Simulation summary

formula	symmetry	functional	remark	result
ScZnIn2 intermetallic	P4/mmm	r2SCAN	metallic, and in good metals electrons carry most of the heat	electronic thermal conductivity from the Wiedemann–Franz law at 300 K 72 W m⁻¹ K⁻¹; Pugh's ratio B/G 1.56; longitudinal elastic wave velocity (vl) 4.46 km s⁻¹; shear-wave speed cs 2.62 km s⁻¹; average speed of sound 2.91 km s⁻¹; T_Debye 318 K; κL,min 0.73 W m⁻¹ K⁻¹
zirconium titanium platinum nitride ZrTi2PtN	P4/mmm	r2SCAN	-	real part ε1 of the complex permittivity for 633 nm light 0.39; Im(ε) at 633 nm 17
Tl2Mn(SeO4)2·6H2O	P21/c	r²SCAN+U	-	electron effective mass 1.20 mₑ
CrNiIr intermetallic	P21/m	r2SCAN	-	electronic density of states N(EF) with SO coupling 0.69 per eV per atom; cohesive energy with SOC 4.91 eV atom⁻¹